* Fe3ZrSi2 in P6/mmm: DFT-r2SCAN heat of formation -0.48 eV atom⁻¹
* (100)-oriented TlAs surface in C2/m: DFT-r2SCAN surface energy 0.11 J m⁻²
* (151)-oriented Ag2Mg2Li surface in Cmcm: DFT-r2SCAN workfunction 3.84 eV
* YCa4Te5 in I4/mmm: r2SCAN+rVV10 net magnetic moment μ 0.00 μB per atom
* Zn3MgTe4 in I-42m, temperature: 300, bands: hse06, carriers: electrons, doping: 18: AMSET without the carriers' screening of phonons (r2SCAN's bands fitted to HSE06's, with spin-orbit coupling) S (AMSET, n-type, 10¹⁸ cm⁻³, 300 K) -237 μV K⁻¹, maximum n-type power factor at 300 K (AMSET) 3.3 μW/(cm K²), AMSET power factor at 300 K and optimal electron doping along the most favourable axis 3.4 μW/(cm K²), n-type power factor anisotropy at 300 K (AMSET, best-axis peak over worst-axis value at the same doping) 1.1, maximum figure of merit zT under electron doping at 300 K using an assumed lattice thermal conductivity 0.09
* Ca3Si9B36C in R3m: DFT-r2SCAN G-modulus 156 GPa, elastic modulus 357 GPa
* Rb2HgSnTe4 in I-42m: r2SCAN+rVV10 heat of formation -0.70 eV atom⁻¹
* Fe4Y2Ba6O15 in P2/c: Boltzmann equation in r2SCAN+U relative contribution of phonon coherences to the lattice thermal conductivity at 300 K (BTE, r2SCAN+U) 36.84 %, mean phonon Γ/ω (r2SCAN+U, 300 K) 4.3 %
* Ga2Y4O9 in P21/c: r2SCAN+rVV10 bulk elastic modulus 137 GPa
* AgCd2GaTe4 in I-42m: DFT-HSE06 calculated minimum direct band gap 1.41 eV
* (10-17)-oriented HfTlTe2 surface in R-3m: r2SCAN+rVV10 (remark: perhaps lowered by a distortion) surface energy 0.35 J m⁻²
* zinc-blende magnesium selenide: DFT-HSE06 calculated band gap E_g 3.60 eV; vs lab value: band gap 4.05 eV (zinc blende, 300 K)
* Zr8SnSi7 in P-1: DFT-r2SCAN density ρ 5.91 g/cm^3, E_hull (compound itself excluded from the hull) 50 meV/atom, cohesive energy per atom 5.98 eV atom⁻¹, total density of states (TDOS) at E_F 0.23 per eV per atom
* PdLi2F6 in P42/mnm: r2SCAN0, of the electrons alone, at long wavelengths birefringence 0.053, n 1.595
* Cu2InBSe4 in I-4: DFT-r2SCAN heat of formation -0.34 eV atom⁻¹
* Ga5Mn2Hf in I4/mmm: DFT-r2SCAN density ρ 8.66 g/cm^3, E_hull (compound itself excluded from the hull) 7 meV/atom, cohesive energy per atom 3.69 eV atom⁻¹, total density of states (TDOS) at E_F 0.32 per eV per atom
* (110)-oriented Cd6Pd surface in Cmcm: DFT-r2SCAN workfunction 3.95 eV
* Ba2TeO5 in Pnma, element: Te: r2SCAN+rVV10, harmonic RMS displacement of Te along one axis at 298 K (r2SCAN+rVV10) 0.061 Å
* LiYTe2 in R-3m: DD-r2SCANH with spin-orbit coupling calculated band gap E_g 1.71 eV
* (101)-oriented ZnNaSb2 surface in Pmmn: r2SCAN+rVV10 workfunction 3.81 eV
* TbNaO2 in I41/amd, temperature: 300: Boltzmann equation in the hybrid HSE06 average κ_L at 300 K (HSE06, BTE) 6.58 W/(m K), lowest principal lattice thermal conductivity (LTC) at 300 K from an HSE06 phonon BTE calculation 6.10 W/(m K), lattice thermal conductivity anisotropy ratio κ_max/κ_min at 300 K (BTE, HSE06) 1.12, average phonon linewidth as a percentage of frequency at 300 K from a BTE calculation at the HSE06 level 2.93 %, coherence fraction κ_C/κ_L at 300 K (HSE06, BTE) 5.35 %
* CoBi2O6 in P321: DFT-r2SCAN (remark: the magnetic order is undecided) max. atomic moment 0.09 μB, spontaneous magnetization 0.02 T, abs(P(E_F)) 12 %, energy gain of the FM state over the most stable alternative spin configuration 1 meV per magnetic atom
* GaSc3S6 in R3: AMSET without the carriers' screening of phonons (r2SCAN's bands fitted to HSE06's, with spin-orbit coupling) polar optical phonon (POP) fraction of intrinsic electron scattering at 600 K 97 %, n-type power factor anisotropy at 600 K (AMSET, best-axis peak over worst-axis value at the same doping) 2.6, AMSET power factor at 600 K and optimal electron doping along the most favourable axis 11.9 μW/(cm K²), AMSET n-type conductivity at 600 K for n = 10¹⁹ cm⁻³ 7 S/cm, μ_e (n = 10¹⁹ cm⁻³, 600 K, AMSET) 5 cm²/Vs
* Al3Ni4Ta in P4/mmm: r2SCAN, from the optical spectrum conduction-electron plasma energy 4.38 eV